DFT results

Formula & Symmetry & Method & Remark & Formation energy [eV atom⁻¹] \\
\hline
Zr2Pd2Au & Cmcm & r2SCAN+D3(BJ)-ATM+SOC & doubtful: it includes the strain energy of another functional's geometry & -0.73 \\